Calculated properties

Calculations on the (10-10) surface of RhCo (P63/mmc) (9.0 Å film) with vdW-DF2 yield a magnetic moment of 1.18 Bohr magnetons per atom.
With DFT-PBEsol, we obtain for the FeCoPt (11$\bar{2}$0) surface (No. 156) (d$_{slab}$ = 6.6 Å) a magnetic moment of 1.67 Bohr magnetons per atom.
Calculations on the (100) surface of O'3-NaNiO2 (C2/m) (10.0 Å film) with DFT-r2SCAN yield a magnetic moment of 0.25 Bohr magnetons per atom.
With DFT-r2SCAN, we obtain for a film, in (001) orientation, of manganese monoboride (MnB) (thickness of about 8 Å, with substitution of the outermost Mn by Cr) a magnetic moment of 1.10 Bohr magnetons per atom.
Calculations on Ta$_{3}$CoW$_{2}$Mo$_{3}$ (No. 146) with DFT-PBEsol yield a magnetic moment of 0.18 Bohr magnetons per atom.
Calculations on the (001) surface of ferrous metasilicate (FeSiO$_{3}$) (No. 15) (d$_{slab}$ = 5.0 Å) with PBE0 yield a magnetic moment of 0.80 Bohr magnetons per atom.
Calculations on cobalt metastannate (CoSnO$_{3}$) (No. 161) with DFT-PBE (remark: not the ground state) yield a magnetic moment of 0.60 Bohr magnetons per atom.
Calculations on the NiNbO$_{4}$ (001) surface (No. 13) (d$_{slab}$ = 7.5 Å) with DFT-HSE06 yield a magnetic moment of 0.17 Bohr magnetons per atom.
Calculations on copper metavanadate (CuV$_{2}$O$_{6}$) (No. 2) with DFT-PBEsol yield a magnetic moment of 0.11 Bohr magnetons per atom.
With SCAN, we obtain for cubic double perovskite strontium nickel tungstate a magnetic moment of 0.20 Bohr magnetons per atom.
With revPBE, we obtain for Ta$_{3}$Co$_{3}$Ge$_{2}$Si (No. 189) a magnetic moment of 0.13 Bohr magnetons per atom.
Calculations on spinel GeFe$_{2}$O$_{4}$ with rSCAN yield a magnetic moment of 1.14 Bohr magnetons per atom.
Calculations on Co3Pt (Pm-3m) with DFT-r2SCAN yield a magnetic moment of 1.55 Bohr magnetons per atom.
Calculations on the Co$_{2}$InSb (100) surface (No. 4) (d$_{slab}$ = 9.9 Å) with DFT-PBEsol yield a magnetic moment of 0.39 Bohr magnetons per atom.
Calculations on a (100) film of Pd2Ni3 (about 7 Å thick ({211} on the underlying cubic axes)) with DFT-PBE yield a magnetic moment of 0.58 Bohr magnetons per atom.
With SCAN, we obtain for FeNiTlS$_{2}$ (No. 119) (remark: not the ground state) a magnetic moment of 0.63 Bohr magnetons per atom.
With DFT-PBE, we obtain for the (100) surface of FeNi6 (C2/m) (12.4 Å film) a magnetic moment of 0.94 Bohr magnetons per atom.
With DFT-r2SCAN, we obtain for the (001) surface of RuCo2 (C2/m) (11.4 Å film) a magnetic moment of 1.50 Bohr magnetons per atom.
Calculations on a film, in (10$\bar{1}$0) orientation, of ruthenium metal (Ru) (thickness of about 9 Å, with substitution of the outermost Ru by Ni) with DFT (LDA) yield a magnetic moment of 0.00 Bohr magnetons per atom.
Calculations on the CaFe$_{2}$PAs (100) surface (No. 107) (d$_{slab}$ = 3.9 Å) with DFT-PBEsol yield a magnetic moment of 0.66 Bohr magnetons per atom.
With DFT-PBEsol, we obtain for CoCu (No. 187) a magnetic moment of 0.84 Bohr magnetons per atom.
With DFT (LDA), we obtain for the PdNi$_{2}$ (101) surface (No. 139) (d$_{slab}$ = 7.7 Å) a magnetic moment of 0.58 Bohr magnetons per atom.
Calculations on TiWCo$_{4}$ (No. 187) with vdW-DF-C09 yield a magnetic moment of 0.29 Bohr magnetons per atom.
With DFT-PBEsol, we obtain for NaCl-type erbium phosphide (remark: not the ground state) a magnetic moment of 1.40 Bohr magnetons per atom.